{"compound": "Ge2LuY", "space_group": "Pbcm, orthorhombic", "system": "superlattice with a 2 + 2 repeat", "method": "hybrid DFT (HSE06)", "DOS within ~0.4 eV of EF [states/eV per atom]": 0.384}
{"compound": "GaHf2", "space_group": "I4/mcm, tetragonal", "method": "DFT (r2SCAN)", "DOS within ~0.4 eV of EF [states/eV per atom]": 0.906}
{"compound": "BaCoP2Rh", "space_group": "I-4m2, tetragonal", "method": "DFT (PBEsol)", "DOS within ~0.4 eV of EF [states/eV per atom]": 0.728}
{"compound": "Mn6CoNi", "space_group": "P-6m2", "system": "2 + 2 superlattice", "method": "DFT (PBEsol)", "DOS within ~0.4 eV of EF [states/eV per atom]": 1.360}